{"formula": "LaY7O12", "sg": "C2/c, no. 15", "case": "interstitial H atom (H_i), under the most favorable growth conditions for the defect", "xc": "r2SCAN with HSE06 band edges", "remark": "further charges may be stable", "formation energy E_f of the defect with charge +1 for a Fermi level at the top of the valence band [eV]": -1.96, "formation energy E_f of the defect with charge -1 for a Fermi level at the top of the valence band [eV]": 4.58}